First-principles data

Task: estimate the scalar-relativistic r2SCAN result for an isolated pair of neutral Na and Xe atoms (lowest electronic state found, relative to the separate atoms) (remark: not checked against measurements; the basis may hold a barely bound electron too tightly).
Answer: potential energy of interaction with the atoms 0.35 Å apart 2996.3 eV

Q: What does scalar-relativistic r2SCAN give for an isolated pair of neutral H and Mo atoms (lowest electronic state found, head-on collision, by centre-of-mass energy) (remark: not checked against measurements)?
A: The distance of closest approach at 1000 eV is 0.185 Å and the distance of closest approach at 3000 eV is 0.0986 Å.

Q: What does DD-PBE0 on HSE06 geometries give for a fluorine substitutional on carbon (F_C) in 3C-silicon carbide (3C polytype, charge +2, spin 1/2, about C3v symmetry, nucleus: C with 4 Si at 1.88 to 1.89 Å, 3.57 Å from the atom with the most spin, mean of 3 alike) (remark: probably depends on the cell's size)?
A: The ¹³C isotropic hyperfine parameter a_iso is 10.2 MHz, the ¹³C anisotropic hyperfine parameter b (A∥ = a + 2b) is 0.07 MHz and the N↑ − N↓ in the atom's Voronoi cell is 0.001 electrons.

Task: estimate the PBE0-D3(BJ)//ωB97X-D3(BJ) result for gaseous MoPhCl5 (name: pentachloro(phenyl)molybdenum) (remark: not checked against measurements).
Answer: vertical ionisation energy (VIE) 8.99 eV, adiabatic ionisation potential (AIP) for forming the rearranged cation 6.37 eV, vertical electron affinity EA_v 4.00 eV, adiabatic electron affinity (AEA) 4.32 eV and anion vertical detachment energy 4.49 eV

Task: estimate the optB88-vdW//rev-vdW-DF2 result for CH2N* → CH2* + N* on Mo(111) (remark: the same calculation in rev-vdW-DF2 missed its lab check).
Answer: activation energy from the adsorbed reactant 0.79 eV

Task: estimate the LAK with a full core hole on r2SCAN geometries result for an O atom (of a hydroxyl; neighbours Zn at 2.11 Å (which has 4 O), In at 2.28 Å (5 O), In at 2.48 Å (5 O); H at 0.982 Å; 0.98 Å from the defect) at interstitial H (charge +1; as a hydroxyl; nearest metals In at 2.5 Å, Zn at 2.7 Å, In at 2.8 Å, Ga at 2.9 Å and In at 3.1 Å) in amorphous In-Ga-Zn oxide (In:Ga:Zn = 2:1:2) (1 eV broadening, energy scale calibrated to ZnO's measured peak) (remark: not checked against measurements; a learned potential made the glass).
Answer: oxygen K-edge photoabsorption cross section at peak 1 of 5 0.81 Mb, peak absorption cross section at the oxygen K edge (2nd peak out of 5) 1.05 Mb, O K-edge absorption cross section at the 3rd of 5 peaks 1.02 Mb, oxygen K-edge X-ray absorption cross section at peak 4 of 5 0.43 Mb and oxygen K-edge X-ray absorption cross section at peak 5 of 5 0.40 Mb

Task: estimate the PBE0-D3(BJ)//ωB97X-D3(BJ) result for the gas-phase dissociation AlMe(NH2) → AlMe + NH2 (remark: not checked against measurements).
Answer: energy required to break the bond at T = 0 K 3.03 eV

Q: What does rev-vdW-DF2//r2SCAN+rVV10 give for the reaction O-H* + Hf(MeCp)2Me(OMe) → O-Hf(MeCp)2Me* + MeOH (Hf(MeCp)2Me(OMe) = methoxo(methyl)bis(methylcyclopentadienyl)hafnium) on a-Ta2O5 slab with 4.7 surface OH per nm² (in-plane cell area 1.27 nm²) (remark: not checked against measurements; one patch of a glass that a learned potential made; the slab has a lower form)?
A: The final-state energy with products adsorbed, relative to reactants at infinite separation is -1.13 eV, the overall energy change of reaction from isolated reactants to isolated products is -1.02 eV and the product desorption energy is 0.11 eV.

Q: What does DFT-r2SCAN give for O-site N in amorphous In-Zn mixed oxide ([In]:[Zn] = 1:1) (charge 0, with N bonded to Zn at 1.97 Å, In at 2.19 Å, In at 2.21 Å, In at 2.27 Å) (remark: a learned potential made the glass)?
A: The Bader charge on that N atom is -1.22 e.

Q: What does r2SCAN+rVV10 give for polar orthorhombic HfO2 (space group 29) with cation-site Ba at 3.12% and compensating O vacancies on 1.56% of the O sublattice ((001)-oriented film at 0% epitaxial strain, biaxial, one Hf31BaO63 special quasirandom structure, uniform switching through the Pbcm phase, oxygen ions passing through the cation planes)?
A: The transition-state volume per cation is 32.79 Å³ and the theoretical VBM–CBM gap (at the transition state) is 4.06 eV.

Q: What does CCSD(T)//ωB97X-D3(BJ) give for the dipolar dissociation (DD) channel e⁻ + CH3CHF → H⁻ + [C2H3F]⁺ + e⁻ (gas phase) (parent molecule: 1-fluoroethyl radical) (remark: not checked against measurements)?
A: The 0 K thermochemical limit for the reaction is 11.08 eV.

Task: estimate the rev-vdW-DF2 result for an ordered monolayer of the carboxylic acid C11H5F17O2 (R-COOH → RCOO* + H*, R = 1H,1H,2H,2H-perfluorodecyl, H* on a surface anion) on bare monoclinic HfO2(-111) (2.29 molecules per nm², 1 per cell).
Answer: number of gauche dihedrals in the tail chains 1 per cell, average number of bonds formed with the substrate 2 per molecule and average O(molecule)–Hf(surface) bond distance 2.20 Å

Q: What does r2SCAN on r2SCAN+rVV10 geometries give for a C atom (bonded to 3 H and N; one of 6 alike) of intact adsorbed In(NMe2)3 on clean amorphous InGaZnO4 (surface concentration Γ = 0.86 nm⁻²) (remark: one small patch, and a learned potential made the glass)?
A: The ground-state partial charge on C from Bader analysis is 0.36 e, the final-state partial charge on C from Bader analysis, including the charge of the core hole is -0.78 e, the increase in the adsorbate's Bader electron population with the core hole (an overestimate of the charge transfer) is 0.16 and the initial-state ΔBE(C 1s) range across like atoms (max − min) is 0.69 eV.

Task: estimate the HSE06 ΔSCF on r2SCAN geometries result for an O atom (neighbours Ga at 1.83 Å (which has 4 O), Zn at 2.16 Å (5 O), Zn at 2.18 Å (5 O), In at 2.19 Å (5 O); 3.35 Å from the defect) at an O vacancy (charge +2; the missing O was bonded to 2 In and 2 Zn; nearest metals Zn at 1.7 Å, In at 2.6 Å, Ga at 3.0 Å, Zn at 3.1 Å and Zn at 3.2 Å) in amorphous oxide with a metal composition of In:Ga:Zn = 1:1:2 (remark: not checked against measurements; a learned potential made the glass; includes a lasting rearrangement of the glass; without the cell's charged background, about 0.2 eV higher per unit of positive charge).
Answer: O 1s chemical shift in binding energy, referenced to the average of all O sites in the defect-free film 0.58 eV

Task: estimate the r2SCAN-D4//ωB97X-D3(BJ) result for the gas-phase dissociative electron attachment e⁻ + TiOF → TiF⁻ + O (remark: not checked against measurements; an electronic state is unsure).
Answer: 0 K thermochemical limit for the reaction 6.20 eV

Q: What does rev-vdW-DF2 give for dicobalt hexacarbonyl tert-butylacetylene adsorbed on bare Ir(111) (coverage 0.63 per nm², reacted: split into Co2C10H9O4 (on Ir), 2 × CO (on Ir) and H (on Ir), 1 C-H and 2 Co-C bonds opened) (remark: the same calculation in r2SCAN+rVV10 missed its lab check; other products may be lower)?
A: The E_ads for reactive adsorption from the gas phase (negative if exothermic) is -5.96 eV.